a regular Si-Si bond with added F near the interface of SiO2 on Si(001) (0.2 Å into the amorphous SiO2 from interface 2) was studied in HSE06 (remark: one site in one model; not checked against measurements), where its binding energy Eb with respect to a free F atom (EF at the Si VBM, Eb > 0 if bound) equals 4.07 eV and its binding energy Eb with respect to a free F atom (EF at Si mid-gap, Eb > 0 if bound) equals 3.51 eV.
Within HISS, interstitial H atom in the vicinity of the a-Al₂O₃/a-InGa₃Zn₂O₈ interface (5.7 Å into the amorphous Al2O3 from interface 2, bonded to 1 O at charge +1, bonded to 2 Al at charge -1) (remark: one site in one model; its depth differs with its charge; the same calculation in HSE06 missed its lab check) is found to have an effective U for charge state 0 of -3.50 eV.
an isolated Si atom on pristine Pnma-NiSi(010) (b < a, c) was studied in r2SCAN+rVV10 (remark: the thin slab distorts; the surface is metastable, as it has a lower form), where its dTS(ad–Si), shortest, lowest-barrier hop equals 2.24 Å, its Δz from the clean surface's topmost atom, at the saddle point of the hop with the lowest activation energy equals 1.17 Å, its atoms-in-molecules (AIM) charge at the saddle point of the minimum-barrier hop equals -0.08 e and its magnitude of the adatom's Hirshfeld magnetic moment (spin only) at the easiest hop's transition state equals 0.00 Bohr magnetons.
the gas-phase addition reaction of MoO₂Br₂ with HI giving MoO(OH)Br₂I was studied in PW6B95-D3(BJ)//ωB97X-D3(BJ) (remark: not checked against measurements), where its ΔH of reaction at 298 K equals -2.4 kJ/mol.
An O atom (in Cl3HHfLaO2; bonded to Hf and La) of the adsorbed product of the step La-O-H* + HfCl4 → La-O-HfCl3* + HCl (earlier: LaCp3 binds at O-H and loses Cp as CpH, then H2O replaces the grafted group's Cp with OH, releasing CpH (twice)) on α-cristobalite SiO2(101) with 4.9 single silanols per nm² (coverage 0.61 per nm²) was studied in r2SCAN ΔSCF on r2SCAN+rVV10 geometries (remark: its lab check passed, but had no case like this; the product may have lower forms), where its O 1s BE (vs. E_vac of the adsorbate-free surface, one-point calibration to experiment) equals 535.42 eV, its oxygen 1s core-electron binding energy shift (ΔCEBE) from the same level in the substrate equals -2.55 eV, its initial-state part of BE(O 1s) − BE(substrate O 1s) equals -1.24 eV and its O 1s final-state shift vs. the substrate line equals -1.31 eV.
The reaction P(SiH3)3(g) + Cl* → P(SiH3)2* + SiH3Cl(g) (exchange with a surface group; the two bonds swap partners) at a surface Ge atom on Cl-terminated Ge(110) (1.36 nm² cell) was studied in r2SCAN+rVV10 (remark: not checked against measurements; includes the strain of a crowded layer), where its adsorption energy before reaction, E(adsorbed) − E(separated) equals -0.40 eV, its reaction energy ΔE, separated reactants → separated products equals -0.08 eV and its reaction energy to the adsorbed product state, referenced to the separated reactants, before desorption equals 1.79 eV.
A C atom (bonded to 2 O and C) of intact adsorbed acetic acid on amorphous Al₂O₃ with 7.2 OH groups/nm² (coverage 0.90 per nm²) was studied in r2SCAN+rVV10 (remark: one small patch, and a learned potential made the glass; the surface is metastable, as it has a lower form), where its smallest bond length d(C–O) equals 1.25 Å, its largest bonded C–O distance equals 1.29 Å, its C-C bond distance equals 1.49 Å and its z − z(top heavy atom of the adsorbate-free surface) equals 1.0 Å.
the Al + Nb system (two neutral atoms in free space) (lowest electronic state found, positive if the Nb end is positive) was studied in scalar-relativistic r2SCAN, where its dipole moment function μ(R) at R = 0.2 Å equals 1.17 D, its dipole moment function μ(R) at R = 0.25 Å equals 0.02 D, its dipole moment function μ(R) at R = 0.3 Å equals 0.76 D, its dipole moment function μ(R) at R = 0.35 Å equals 1.88 D, its dipole moment function μ(R) at R = 0.4 Å equals 2.95 D and its dipole moment function μ(R) at R = 0.45 Å equals 3.73 D.
Within HSE06 (relaxed in HSE06) + transition-state theory with r2SCAN prefactors, two H at a single O vacancy site in amorphous In Ga oxide with In and Ga in the atomic ratio 3:1 (mean over sites) (remark: a learned potential made the glass; not checked against measurements; only 4 of 8 sites gave a value; a larger cell would probably lower r2SCAN's barrier at most sites) is found to have a log10 of the lowest-barrier hop rate per second, two H on metals → H₂, charge 0, 100 °C of -2.3, a log10 of the lowest-barrier hop rate per second, two H on metals → H₂, charge 0, 250 °C of 2.2 and a log10 of the lowest-barrier hop rate per second, two H on metals → H₂, charge 0, 400 °C of 4.7.
Within HSE06, the Al-vacancy pair (Al_Hf–V_O) in ordered Hf₀.₅Zr₀.₅O₂ (space group Pc, monoclinic) (polar orthorhombic phase, Hf and Zr in alternate (001) planes, charge +2, spin 1/2, on the O site with 2 Hf and 2 Zr at a mean 2.19 Å, about C1 symmetry, nucleus: O with 2 Hf at 2.05 to 2.25 Å and 1 Zr at 2.10 Å, 2.62 Å from the atom with the most spin) is found to have a smallest-magnitude principal value of the ¹⁷O hyperfine tensor of -4.39 MHz, a ¹⁷O principal hyperfine coupling constant (middle by magnitude) of -4.68 MHz, a ¹⁷O principal hyperfine coupling constant (largest in magnitude) of -38.5 MHz and a core spin-polarisation contribution to A_iso(¹⁷O) of 9.50 MHz.
Interstitial Mg in hexagonal CdSe was studied in r2SCAN+rVV10 with HSE06 band edges (remark: a further charge may be stable; a lower state may be missing), where its max. stable charge state q equals 2 e and its lowest stable charge state equals 0.00 e.
An O atom (of a hydroxyl; neighbours Ga at 2.01 Å (which has 5 O), In at 2.18 Å (4 O); H at 0.986 Å; 0.99 Å from the defect) at interstitial H (charge -1; as a hydroxyl; nearest metals Zn at 2.3 Å, Ga at 2.3 Å, In at 2.6 Å, Ga at 2.7 Å and Ga at 3.2 Å) in amorphous InGaZnO₄ was studied in r2SCAN (remark: not checked against measurements; a learned potential made the glass; it may ionize in a larger cell; metals trap two of the electrons, and in HSE06 such forms are almost never as stable as charge +1; includes a lasting rearrangement of the glass; without the cell's charged background, about 0.2 eV higher per unit of positive charge; with the core hole its sign may differ), where its initial-state O 1s core-level binding energy shift relative to the O average in the defect-free film equals 0.43 eV and its initial-state oxygen 1s core-electron binding energy minus that of the same atom without the defect equals 0.44 eV.